1. Pt3Au (space group Pm-3m): DFT (PBEsol) (remark: doubtful: it includes the strain energy of another functional's geometry) ΔE_mix vs. Fm-3m Au and Fm-3m Pt 56.94 meV/atom
2. PtAu (space group P4/mmm): DFT (PBE) ΔE_mix vs. Fm-3m Au and Fm-3m Pt 78.31 meV/atom